DFT results

Formula  Space group  System  Functional  Remark  Result  lab value
Li2SiO3 (lithium metasilicate)  Cmc21  neutral oxygen-site vacancy (VO) (4-fold site), 36-atom cell  DFT (r2SCAN)  -  largest shift of a host atom 0.295 Å  -
Hg1 Mg1 Te2  I-42d  (110) slab, 6.8 Å film  DFT (r2SCAN)  -  electron affinity 3.67 eV  -
Ga1 Zn2  I4/mmm  neutral zinc-site vacancy (VZn), 27-atom cell  hybrid DFT (HSE06)  doubtful  density of states within about 0.4 eV of the Fermi level 0.226 states/eV per atom  -
BaTiO3  C2/c  (001) surface, 8.9 Å film  r2SCAN+D3(BJ)-ATM  -  electron affinity 1.50 eV  BaTiO3 (phase not stated): electron affinity 3.82 eV (conduction band minimum relative to vacuum)
Sr2Pd4AuGa3  P-4m2  -  r2SCAN+SOC  -  density of states within about 0.4 eV of the Fermi level 0.439 states/eV per atom  -
SrCoSeO6  P312  neutral H interstitial, 27-atom cell  DFT (r2SCAN)  -  density of states within about 0.4 eV of the Fermi level 0.212 states/eV per atom; spin polarisation near the Fermi level -42.86 %; net spin moment of the cell 2 μB; largest spin moment on one atom 0.723 μB  -
CaRhSiN  P4/nmm  (100) surface, 5.8 Å film  hybrid DFT (HSE06)  doubtful: it includes the strain energy of another functional's geometry  surface energy 1.52 J/m2  -
S2 Sc3  R-3m  neutral argon interstitial defect (Ar_i), 35-atom cell  vdW-DF3-opt2  -  density of states within about 0.4 eV of the Fermi level 0.685 states/eV per atom  -
W9Tl2Si16  C2  middle pair  DFT (r2SCAN)  -  lattice constant a 14.17 Å; lattice constant b 8.156 Å; lattice constant c 8.157 Å; shortest distance between the two Tl atoms 3.130 Å  -
beta-magnesium molybdate  C2/m  -  HLE17  -  median energy of the optical transitions 7.058 eV  -
Al1 Co1 Ru1  F-43m  neutral antisite aluminum on the cobalt sublattice (AlCo), 24-atom cell, from the pure elements  PET-OMat-S (machine-learned potential)  -  defect formation energy -1.36 eV  -
Br1 O2 U1  Cmcm  2D sheet, 2 layers  r2SCAN+D3(BJ)  -  cleavage energy 0.23 J/m2  -